Y$_3$ScAu$_4$ (space group P4/mmm) by PBEsol -> bulk modulus 101 GPa
Mg$_2$SeTe (space group P3m1) by PBEsol -> bulk modulus 41 GPa
Ca$_6$InGaO$_2$ (space group Fm$\bar{3}$m) by HSE12s -> bulk modulus 54 GPa
In$_2$AlNSb$_2$ (space group I$\bar{4}$m2) by HSE06 (remark: doubtful: the cell is unstable against strain in DFT) -> bulk modulus 66 GPa